compound, space group, case, method, remark, result
GeSi4S6, F-43m, carriers: both, "a thermal average over PBEsol's bands (fitted to HSE06's, with spin-orbit coupling)", -, HSE06 hole conductivity mass m*_cond 2.393 m₀
CePd6O8, Fm-3m, temperature: 300, Boltzmann equation in PBEsol, -, "average lattice thermal conductivity at 300 K from the Boltzmann transport equation (PBEsol) 31.84 W m⁻¹ K⁻¹; lattice thermal conductivity along the least conductive direction at 300 K (BTE, PBEsol) 31.84 W m⁻¹ K⁻¹; κ_L,max/κ_L,min at 300 K from the PBEsol phonon BTE 1.00; average phonon linewidth-to-frequency ratio at 300 K from the Boltzmann transport equation with PBEsol 0.26 %; κ_C/(κ_P + κ_C) at T = 300 K (PBEsol phonon BTE) 0.81 %"
CaPo, No. 194, -, r2SCAN meta-GGA, -, ΔE_f -1.61 eV atom⁻¹
NiRuAl2, No. 225, -, r2SCAN meta-GGA, -, ΔE_f -0.73 eV atom⁻¹
CdSb2Te4, R-3m, -, r²SCAN+rVV10, -, volumetric mass density 6.54 g/cm3; decomposition energy (negative if stable) 21 meV atom⁻¹; E_coh per atom 2.64 eV atom⁻¹
α-Hg2MoO4, C2/c, -, r2SCAN meta-GGA, -, magnetization M 0.00 μ_B/atom
half-Heusler LiInSi, -, temperature: 300, r²SCAN+rVV10, -, "lattice thermal conductivity along the c axis at 300 K (BTE, r2SCAN) 11.90 W m⁻¹ K⁻¹"
BaSr3Zn4Sn19, R3c, -, HSE06 hybrid DFT, -, computed minimum direct energy gap 0.63 eV
Nb3V3O8, No. 11, "gap: HSE06, wavelength: 1550, thickness: 500", "r²SCAN+U with independent particles and HSE06's gap, where absorption reaches 1 per μm", "by direct transitions alone, 0.23 eV above the indirect gap", photon energy at which the absorption coefficient reaches 1 μm⁻¹ 1.57 eV
Sc3O2S2, No. 166, -, r2SCAN meta-GGA, -, ΔE_f -2.95 eV atom⁻¹
HgGe5Si2SbAs, No. 5, -, r2SCAN meta-GGA, -, ΔE_f 0.08 eV atom⁻¹
MgAl2, No. 194, -, r2SCAN meta-GGA, -, ω_log 21.1 meV; r2SCAN London penetration depth λ_L in the clean limit 34 nm; r2SCAN superconducting coherence length in the clean limit 3151 nm; electron–phonon coupling constant times mean square phonon energy in r2SCAN 265 meV²